DFT results

## rupture of the Si–N bond of Si(NH2)2(OH)-N(SiH3)2 (a molecular model of silicon nitride) by the HF2⁻ anion together with the NH4⁺ cation in water, with 3 extra water molecules treated explicitly, 1 mol L⁻¹ preassembled etchant, via an associative pathway
r²SCAN-D4/SMD//B3LYP-D4 results
remark: this method missed its lab check
Gibbs free energy of the third intermediate (adduct) relative to the separated reactants at 25 °C: -65.4 kJ/mol
relative Gibbs energy of TS4 (hydrogen transfer, 25 °C, separated reactants taken as zero): -18.8 kJ/mol
G(INT4, adduct) − G(separated reactants) at 25 °C: -20.7 kJ/mol
ΔG‡ of TS5 measured from the separated reactants (H-transfer step, 25 °C): 1.4 kJ/mol
ΔG(INT5, adduct) at 25 °C relative to separated reactants: -7.9 kJ/mol
ΔG‡ of the Si-N bond-breaking transition state TS6 with respect to the separated reactants at 25 °C: 6.5 kJ/mol

## cubic intermetallic Mo3Al (space group Pm-3n), tantalum substituting for molybdenum
r2SCAN results
remark: not checked against measurements
heat of solution of tantalum (references: bulk Ta and bulk Mo): -0.16 eV

## GaN (gallium nitride), arsenic substituting for nitrogen adjacent to manganese substituting for gallium, charge +2, spin 1, about C3v symmetry, nucleus: Mn with 3 N at 1.80 to 1.81 Å and 1 As at 2.23 Å, part of the defect and with the most spin
r²SCAN on HSE06 geometries results
remark: not checked against measurements
nuclear quadrupole coupling constant of ⁵⁵Mn: 17.2 MHz

## O-doped BAs (F-43m, 3.12% of As sites substituted, 1.1×10²¹ cm⁻³), ordered neutral dopants, lattice constants fixed at pristine r2SCAN values, dopant site symmetry mm2, SOC neglected
LAK on r²SCAN geometries results
remark: not checked against measurements; another form is close in energy, and other methods may prefer it
conduction-band velocity normalised to the undoped value, after correction for supercell folding, at the energy to which one electron per dopant would fill the band: 0.92
unfolded CB spectral weight at E_F assuming 1 e⁻ per dopant: 73 %
proportion of conduction-band wavefunction weight on O sites at E_F assuming one electron per dopant: 0.8 %
projection of the pristine host conduction band onto the atom the dopant replaces, at the Fermi energy assuming one electron per dopant: 1.8 %

## Zn_Al substitution at the Σ5 (310)[001] STGB in Cu3Au-type Al3Sc, number of solute atoms per unit GB area = 0.95 nm⁻²
PBEsol + Landauer transport results
remark: the same calculation in r2SCAN missed its lab check on pure metals' clean boundaries; may not be converged
excess specific resistance relative to the clean boundary: 0.010 fΩ m²
area-specific resistance: 1.76 fΩ m²
average probability of electron reflection: 50.6 %
G/A (Landauer): 0.2870 ×10¹⁵ S/m²

## MgSiO3 with an amorphous structure, reaction Si-O + HBr → Si-Br + H-O of one molecule with one Si-O bond, one typical bond, r(Si–O) = 1.73 Å, CN(attacked Si) = 4 O, CN(leaving O) = 2 Si + 1 Mg, θ at O = 120°, 132° relative to the bond
r²SCAN+rVV10 results
remark: this method missed its lab check on reaction energies; a learned potential made the glass; other bonds change too; the search is unsure in glasses with a metal; the molecule falls apart with no barrier
energy of reaction from the separated gas molecule and glass, negative when energetically favored: 1.38 eV

## AlN (aluminum nitride), calcium substituting for aluminum adjacent to zirconium substituting for aluminum, charge +1, spin 1/2, about C1 symmetry, nucleus: N with 4 Al at 1.85 to 1.91 Å, 2.78 Å from the atom with the most spin
r²SCAN on HSE06 geometries results
quadrupolar coupling constant C_Q for nitrogen-14: 0.09 MHz
spin-up minus spin-down electron count in the atom's Voronoi cell: 0.057 electrons

## rearranged form of bare β-Si3N4(0001), one impact of a neutral 50 eV Ar atom, incident along the normal, aimed at a point 0.1 Å from the highest atom, which is N, on a line that passes 0.10 Å from N at the top and 1.47 Å from Si 0.6 Å below the top, slab at 0 K, depths below the host's highest atom, negative above it
r²SCAN molecular dynamics results
remark: one trajectory, not a mean
ΔE_pot(t = 0.8 fs): 0.00 eV
ΔE_pot(t = 5 fs): 0.22 eV
ΔE_pot(t = 9.2 fs): 2.09 eV
ΔE_pot(t = 13.5 fs): 9.55 eV
ΔE_pot(t = 19.1 fs): 17.64 eV
ΔE_pot(t = 27.4 fs): 16.03 eV

## HfZrO4 (space group Pc), Pt on Hf's site, polar orthorhombic phase, Hf and Zr in alternate (001) planes, charge +1, spin 1/2, about C1 symmetry, nucleus: Hf with 7 O at 2.01 to 2.43 Å, 2.43 Å from the atom with the most spin
PBEsol on HSE06 geometries results
spin-up minus spin-down electron count in the atom's Voronoi cell: -0.003 electrons

## SF6 + bare wurtzite ZnO(10-10) system, intact molecule, surface coverage 0.75 nm^-2
r²SCAN+rVV10 results
remark: not checked against measurements
binding energy to the surface (negative if bound): -0.39 eV

## Si, substitutional sulfur adjacent to substitutional sulfur, μ_tot(q = +1) = 1 μB, μ_tot(q = 0) = 0 μB
HSE06 results
remark: depends on the cell's size
(+1/0) thermodynamic transition level above the valence band edge: 1.03 eV
(+1/0) thermodynamic transition level below the conduction band edge: 0.11 eV

## hydroxylated m-HfO2(001) (7.6 μ-OH per nm²), band of the antisymmetric Hf-O stretch of OH bonded to two Hf (mixed with the symmetric Hf-O stretch of OH bonded to two Hf; 2 modes per cell) at the reacting site before the step O-H* + HfCl4 → O-HfCl3* + HCl, lateral cell size 1.1 nm²
rev-vdW-DF2 results
remark: not checked against measurements; less sure, as it couples to atoms that were held
I_IR per cell (E ⊥ surface): 16 km/mol

## W at the coincidence interface of Cu(111) with Ti-terminated TiN(111), one solute atom per 0.66 nm², matched at 4:3 surface cells, rotated by 30°, TiN strained by -2.4% and -2.4%
r2SCAN results
remark: this method missed its lab check; an idealized interface, with no sites tried inside the TiN; the conductor would break within itself first
Rice-Wang strengthening energy per solute atom (positive = strengthening, negative = embrittling), solute remaining on the TiN surface: 1.63 eV
change in work of separation per unit area, solute on the TiN fracture surface: 0.39 J/m²

## the aqueous cleavage of the Sn-O bond of Sn(OH)3-OSn(OH)3 (a cluster model of SnO2) by acetic acid, 3 further explicit waters, etchant at 1 mol/L, a path on which the metal first binds the new group
PBE0-D3(BJ)/SMD//B3LYP-D4 results
remark: this method missed its lab check; the metal has fewer neighbors than in many solids, so may react far more easily than its film; the metal may hold too few waters; ωB97M-V's barriers on metals are below measured ones; forms with a further bridge, which can be much lower, were left out
Gibbs free energy barrier at 25 °C (largest rise from the reactants or any preceding minimum, including off-path minima): 44.4 kJ/mol
log10 of the per-bond transition state theory rate in s⁻¹ at 25 °C in 1 M etchant: 5.0

## tetragonal Nb4N3 (niobium nitride) (space group I4/mmm), gold substituting for niobium, lowest-energy inequivalent site
r2SCAN results
q_Bader(Au): -0.45 e
μ(Au): 0 Bohr magnetons
relaxation volume: 5.1 Å³
d_min(Au-N): 2.49 Å
d_min(Au-Nb): 2.66 Å

## amorphous Ga-Zn oxide (Ga:Zn = 1:1), Zn atom (bonded to 4 O; 2.53 Å from the defect) at an O vacancy holding one H (charge -1; as H on metal; the missing O was bonded to 2 Ga and 1 Zn; nearest metals Ga at 1.8 Å, Ga at 1.8 Å, Zn at 2.4 Å, Zn at 3.0 Å and Zn at 3.3 Å)
r2SCAN results
remark: such values missed their lab check; a learned potential made the glass; metals trap two of the electrons
⁶⁷Zn quadrupole coupling constant (C_Q): -27.9 MHz
quadrupole asymmetry parameter η: 0.60